Task: estimate the GGA-PBEsol result for Pd3Se4 (001) (C2/m, #12) (11.1 Å film).
Answer: work function 5.3 eV

Q: What does r²SCAN give for PtCu3 (0001) (P6_3/mmc, #194) (4.2 Å film)?
A: The work function is 5.1 eV.